Calculated properties

- Co3Ge2 (P4/mmm): r²SCAN (remark: doubtful) DOS within ~0.2 eV of E$_F$ 0.548 states/eV per atom, spin polarization near E$_F$ -38.98 %
- Zr$_2$TaMn$_3$ (P4/mmm, no. 123): MACE-MPA-0 (machine-learned potential) frequency of the lowest Γ-point optical mode (negative values denote imaginary frequencies) 69.77 cm-1
- Si$_4$H$_8$N$_2$S$_2$ (C2/c, no. 15): GLLB-SC average electron effective mass 1.33 m_e
- LaNiGa$_3$ (I4mm, no. 107), uniaxial [001] strain of +1.5%: r²SCAN DOS within ~0.2 eV of E$_F$ 0.472 states/eV per atom, E(ε) − E(0) 1.290 meV atom⁻¹, σ (uniaxial, tension positive) 1.484 GPa
- Ta$_5$VIrSb (Pmm2, no. 25): HSE06 cell volume per atom 17 Å³ per atom
- TaPd$_7$ (C2/m, no. 12): GFN1-xTB (tight binding) (remark: without LO-TO splitting) highest phonon wavenumber at q = 0 (without LO–TO splitting) 201 cm-1
- Zn$_2$LaBiO$_6$ (R$\bar{3}$, no. 148), +5.4% shear deformation between [11$\bar{2}$0] and [1$\bar{1}$00]: evGW@r²SCAN calculated E$_g$ (direct) 4.434 eV
- CdZn6Se7 (R3m): r²SCAN+D3(BJ) cell volume per atom 23 Å³ per atom
- PuSn$_2$ (Cmmm, no. 65): optB86b-vdW (remark: doubtful: it includes the strain energy of another functional's geometry) enthalpy of formation -0.3 eV/atom
- Sr$_4$MgZn$_3$ (P4/mmm, no. 123): r²SCAN a 5.527 Å, length of lattice vector c 8.107 Å, volumetric mass density 3.828 g/cm3, average nearest-neighbour interatomic distance 3.399 Å
- cobalt phosphosulfide (P2$_1$/c, no. 14): HSE06 calculated bandgap 1.3 eV; vs experiment: CoPS (pyrite-type derivative, tetragonal): band gap 0.4 eV (298 K)
- europium (P6$_3$/mmc, no. 194): HSE12s net spin moment 7.5 μ_B/atom
- Ru7Ga3 (C2/m): PBEsol enthalpy of formation 0.0 eV/atom
- Sn$_2$SeTe, 2D slab, +1% equibiaxial in-plane strain: GW (G0W0@r²SCAN) calculated bandgap 1.8 eV
- Ti$_3$MoCo$_4$ (R$\bar{3}$m, no. 166): BEEF-vdW net spin moment 0.7 μ_B/atom
- Zr$_2$Ir$_2$SnAl (P$\bar{6}$m2, no. 187), at the lattice parameters of Zr$_2$Ir$_2$GaAl: r²SCAN average nearest-neighbour interatomic distance 2.666 Å, average Sn-site bond length (11 nearest neighbors) 2.879 Å
- MnCu5Al (P4/mmm), on the lattice of MnAu5Al: PBEsol average nearest-neighbour interatomic distance 2.680 Å, average distance from the Cu site to the atoms in its nearest-neighbour shell 2.833 Å
- Cr$_5$Co (Cmmm, no. 65): MEAM (force field) frequency of the lowest Γ-point optical mode (negative values denote imaginary frequencies) 93.97 cm-1
- Ti$_2$V$_2$Si$_2$C (Cm, no. 8): r²SCAN shortest bond length from Si to its first coordination sphere 2.444 Å, maximum first-shell bond length around silicon 3.118 Å
- Sr$_2$Au$_2$PAs (P$\bar{6}$m2, no. 187), uniaxial [11$\bar{2}$0] strain of -1.2%: r²SCAN E(ε) − E(0) 1.439 meV atom⁻¹, σ (uniaxial, tension positive) -1.560 GPa
- BaNb$_5$O$_8$ (P4/m, no. 83), +1.5% equibiaxial strain in (001), other strain components zero: HSE06 calculated bandgap 0.0 eV
- HfTi$_3$N$_2$ (P4mm, no. 99), uniaxial [001] strain of +2.25%: r²SCAN+SOC DOS within ~0.2 eV of E$_F$ 0.451 states/eV per atom, E(ε) − E(0) 4.507 meV atom⁻¹, σ (uniaxial, tension positive) 4.740 GPa
- Sr2FeNbO6 (Fm-3m): r²SCAN highest spin moment of any atom 4.130 Bohr magnetons
- Ga$_8$P$_7$Sb (I$\bar{4}$2m, no. 121), biaxial ε$_∥$ = +0.8%, (001) plane: PET-OMAD-S (machine-learned potential) E(ε) − E(0) 0.953 meV atom⁻¹, average in-plane normal stress (+ tensile, − compressive) 0.899 GPa
- TlAs2 (P6/mmm): LDA DOS within ~0.2 eV of E$_F$ 0.435 states/eV per atom, average Fermi velocity 10.34 10⁵ m/s, stiffness matrix element C11 57.86 GPa, stiffness matrix element C12 87.86 GPa, stiffness matrix element C13 58.36 GPa, stiffness matrix element C33 88.19 GPa
- Pb$_2$Sn$_2$HgS$_5$ (R3m, no. 160): r²SCAN cell volume per atom 25 Å³ per atom
- Ba4SSe3 (R-3m): PET-MAD-S 1.6 (machine-learned potential) bulk modulus K 41 GPa
- Pd$_3$Ge (I4/mcm, no. 140), at p = 9 GPa: PET-OMat-S (machine-learned potential) cell volume per atom 15 Å³ per atom
- Y$_2$MnS$_4$ (Cmc2$_1$, no. 36), NM calculation: TM (remark: doubtful: it includes the strain energy of another functional's geometry) energy relative to the FM-initialized state 1257 meV per Mn atom
- SiGe (P4$_3$22, no. 95): PET-OMat-S (machine-learned potential) cell volume per atom 22 Å³ per atom
- InGa2Al3Sb6 (R3): PBEsol frequency of the lowest Γ-point optical mode (negative values denote imaginary frequencies) 38.33 cm-1
- V$_2$InN (R3m, no. 160): PBEsol+DMFT largest lasting magnetic moment of any d shell in the paramagnetic regime 0.316 Bohr magnetons, largest instantaneous d-electron local moment 1.885 Bohr magnetons, mass enhancement factor 1.369